| formula | symmetry | case | theory | remark | result | measured |
|---|---|---|---|---|---|---|
| NaSrCoF6 | P1 | - | r2SCAN | - | largest spin moment on one atom 3.250 μB | - |
| KNbO3 | Pm-3m | -2% biaxial strain in the (001) plane | GW (G0W0 from LDA) | - | calculated smallest direct gap 3.384 eV | - |
| Mg2ZnO3 | Immm | (001)-plane biaxial strain: +1.5% | CHGNet 0.3.0+D3(BJ) (machine-learned potential) | - | energy relative to the unstrained cell 3.767 meV/atom; mean in-plane stress, positive in tension 4.245 GPa | - |
| Cu3TaAs2I2 | Imm2 | - | r2SCAN | - | density of states within about 0.4 eV of the Fermi level 0.412 states/eV per atom | - |
| YCu5 | P6/mmm | on the lattice of YZn5 | RPBE | - | calculated band gap 0.00 eV | - |
| ordered Ga0.8Al0.2P0.8As0.2 | Imm2 | - | r2SCAN | - | calculated smallest direct gap 1.759 eV | - |
| In2AlAs3 | Imm2 | - | PBEsol | - | volume 26.2 Å³ per atom | - |
| CaCu5-type LaNi5 | P6/mmm | (0001)-plane biaxial strain: -0.5% | r2SCAN | - | net magnetic moment 0.27 μB per atom | - |
| CoAlNi | P3m1 | - | SevenNet-0 (machine-learned potential) | - | shear modulus (Hill average) 57.70 GPa; Young's modulus (Hill average) 154.7 GPa; elastic constant C11 265.7 GPa; elastic constant C12 136.7 GPa; elastic constant C13 97.61 GPa; elastic constant C33 262.1 GPa | - |
| BaSrOSe | P4/mmm | at p = 4 GPa | HSE06 | - | calculated smallest direct gap 2.869 eV | - |
| BaIn2 | P4/nmm | - | PBEsol | - | lattice constant a 4.954 Å; lattice constant c 8.113 Å; density 6.120 g/cm³; mean distance to the nearest neighbour 3.231 Å; shortest distance from In to its first shell of neighbours 3.062 Å; longest distance from In to its first shell of neighbours 3.062 Å | - |
| beta-CoAl | - | at p = 3 GPa | PBE | - | density of states within about 0.2 eV of the Fermi level 0.415 states/eV per atom; mean Fermi velocity 2.847 10⁵ m/s | - |
| Ba2SrTi3O9 | Cmmm | at p = 10 GPa | PBEsol | doubtful | hole mass (harmonic mean over directions) 1.091 m_e | - |
| Nb2Ge | P-3m1 | - | PBEsol | - | formation energy -0.03 eV per atom | - |
| CuInSSe | I212121 | - | MACE-MPA-0 (machine-learned potential) | - | formation energy -0.47 eV per atom | - |
| γ-Si3N4 | Fd-3m | - | LDA | - | calculated band gap 3.29 eV | band gap 4.8 eV (c (cubic)) |